Computed values

| Compound | Symmetry | Case | Functional | Remark | Result |
|---|---|---|---|---|---|
| In4Na3KTe8 | P422 | - | PET-OMAD-S (machine-learned potential) | - | speed of sound (shear waves, polycrystal) 1.325 km s⁻¹; elastic-constant Debye temperature TD 140.7 K |
| PdPtSi2 | Pmn2_1 | - | r2SCAN | - | electronic DOS in a window of about ±0.4 eV centered on the Fermi energy 0.254 states/eV per atom |
| (11-20) SnSi5 surface | P3m1 | H-terminated 6.0 Å slab | PBEsol | - | conduction band minimum below the vacuum level 3.4 eV |
| AlB2N3 | I-4m2 | (100) surface, 4.1 Å film | PBEsol | - | ionization potential 5.3 eV |
| FeMnP2Te6 | R3 | two-dimensional crystal, 1 ML | r²SCAN+rVV10 | doubtful | density of states at the Fermi energy 0.395 states/eV per atom; degree of spin polarisation around EF -51.06 %; largest local magnetic moment (spin contribution) 3.691 Bohr magnetons |
| ordered GaP0.5Sb0.5 | - | film with its surfaces parallel to the (11-20) planes, thickness ≈ 8 Å, indexed as {110} in the underlying cubic cell, As substituted for the outermost Sb | PBE | - | ionization potential 5.0 eV |
| (100) tungsten diarsenide surface | C2/m | thickness t = 4.0 Å | PBEsol | - | electronic DOS in a window of about ±0.2 eV centered on the Fermi energy 0.621 states/eV per atom |
| K4PCl | R-3m | point defect S_P, 1 out of 4 | PBE+D4 | - | electronic DOS in a window of about ±0.4 eV centered on the Fermi energy 0.119 states/eV per atom |
| MgZnSi2N4 | Pc | neutral Si vacancy (site 1 of 2), 32-atom cell, from the pure elements | PET-OMat-S+D3(BJ) (machine-learned potential) | - | ΔEf 11.7 eV |
| (10-10) NiCo2Si6 surface | P-3m1 | thickness t = 9.8 Å | PBEsol | - | electronic DOS in a window of about ±0.2 eV centered on the Fermi energy 0.380 states/eV per atom |
| Nb4CP3 | P3m1 | neutral point defect v_Nb (site 7 of 8), 48-atom simulation cell | r2SCAN | - | average nearest-neighbor outward relaxation at the defect site -0.189 Å; max. displacement of host atoms 0.225 Å |
| SnTiS2Te2 | P3m1 | neutral point defect v_S (next to 3 Ti), 24-atom simulation cell | r²SCAN+D3(BJ) | - | average nearest-neighbor outward relaxation at the defect site 0.408 Å; max. displacement of host atoms 0.415 Å |